Calculated properties

N on O's site in amorphous In-Zn oxide (In:Zn = 2:1), at an O site originally bonded to Zn at 1.94 Å, Zn at 2.03 Å, In at 2.19 Å, In at 2.20 Å
functional: DD-PBE0
remark: a learned potential made the glass; not checked against measurements, and a related check on crystals missed; a single hole may be bound too weakly; one site in one model
effective correlation energy U: -0.17 eV